trigonal Al2Ca2GeMnSi2 (P3m1, no. 156); r2SCAN; rigidity modulus: 35 GPa; modulus of elasticity: 88 GPa
orthorhombic As2Se2Te (Pnma, no. 62); r2SCAN+rVV10; formation energy: 0.0 eV/atom
rhombohedral Bi3S4 (R-3m, no. 166); r2SCAN+rVV10; net spin moment: 0.0 μB/atom
monoclinic Ba4P2S (Cc, no. 9); r2SCAN+rVV10; net spin moment: 0.0 μB/atom
WNiP6 (C2/m); r2SCAN; net spin moment: 0.0 μB/atom
trigonal Ge5HfMg2Se12 (P312, no. 149); r2SCAN; calculated density: 4.99 g/cc; decomposition energy ΔEd (compound minus competing phases): 53 meV atom⁻¹; cohesive energy: 3.65 eV/atom
zincblende CaTe; r2SCAN; rigidity modulus: 4.2 GPa; modulus of elasticity: 12 GPa
PaOI3 (Pnma), (102) surface; r2SCAN+rVV10; specific surface energy: 0.1 J/m2
tetragonal Os4Sc2WZr (P4/mmm, no. 123); r2SCAN; bulk modulus: 234 GPa
monoclinic C4Sc2Ti2Zr (C2/m, no. 12); r2SCAN; cell volume per atom: 13 Å³ per atom
Ti2W3N5 (Ama2); PBEsol; bulk modulus: 373 GPa
HfV2Ga4 (I4/mmm); r2SCAN; calculated density: 8.65 g/cc; decomposition energy ΔEd (compound minus competing phases): -51 meV atom⁻¹; cohesive energy: 4.31 eV/atom; density of states at the Fermi level: 0.17 per eV per atom
Ba5Zr4O12 (I4/mmm); r2SCAN; surface energy γ of the lowest-energy face in its most stable termination: 0.41 J/m2; Φ (lowest-energy face, lowest-energy termination): 2.34 eV
monoclinic LiO3V (C2/c, no. 15), neutral oxygen-site vacancy; r2SCAN+U; change in total supercell magnetisation on introducing a vacancy: 2 Bohr magnetons
rhombohedral Al7Fe35Ga2Si26 (R-3, no. 148); r2SCAN; bulk modulus: 256 GPa
Ca2SeS (P3m1), (01-13) surface; r2SCAN+rVV10 (remark: may be polar); specific surface energy: 0.9 J/m2
Ti4P3 (I-43d), (211) surface; r2SCAN; specific surface energy: 1.7 J/m2
Li4ScCr3Si4O16 (P2), neutral O vacancy; r2SCAN+U; change in total supercell magnetisation on introducing a vacancy: 0.00 Bohr magnetons
hexagonal N5Re4V3 (P-6m2, no. 187), (0001) surface; PBEsol; vacuum work function: 5.9 eV
trigonal Al4C4Th (P-3m1, no. 164); r2SCAN; rigidity modulus: 113 GPa; modulus of elasticity: 272 GPa
monoclinic AgBa3Pb3 (C2/m, no. 12), (20-1) surface; r2SCAN; vacuum work function: 2.4 eV
tetragonal Cr3Ge2Ru2 (P4/mmm, no. 123); r2SCAN (remark: the magnetic order is undecided); net spin moment: 0.3 μB/atom
SrBeSi (P63/mmc); r2SCAN; net spin moment: 0.0 μB/atom
La15TcO16Se4S8 (Pm); r2SCAN; rigidity modulus: 32 GPa; modulus of elasticity: 86 GPa